Calculated properties

diffusion of the interstitial B along the Σ5 (310)[001] symmetric tilt grain boundary in fluorite CoSi2 by RPBE (remark: not checked against measurements; the defect's lowest form includes an antisite, and might come apart; some host atoms leave their sites in the lowest form) → E_seg relative to the same defect in bulk CoSi2 (negative = bound) -1.03 eV